Calculated properties

Formula	Symmetry	Method	Formation energy per atom [eV/atom]
Tl2Ga2AlN5	R3m	r²SCAN	-0.09